DFT results

With DFT (PBE), we obtain for W6MoN7 in Cm (+1% uniaxial strain along [010], other dimensions held) a calculated band gap of 0.00 eV.

Calculations on tetragonal PbGeTi2O6 in P4/mmm (pressure: 20 GPa) with DFT (LDA) yield a calculated band gap of 1.63 eV.

With PBE+D3(BJ), we obtain for rhombohedral GaTe in R3m (remark: doubtful: the gap is so narrow that the bands may be crossed or inverted) a calculated band gap of 0.10 eV. As measured, GaTe (C2/m) has a band gap of 1.66 eV (298 K).

With GW (G₀W₀@PBE), we obtain for tetragonal InAlP2 in P-4m2 (+1% strain along the [110] axis, no transverse cell relaxation) a calculated band gap of 2.20 eV. In experiments on Al0.5In0.5P (alloy, F-43m), the smallest direct gap is 2.61 eV (film, 6e+17 carriers per cm³, p-type cladding layer in laser structure, photoreflectance).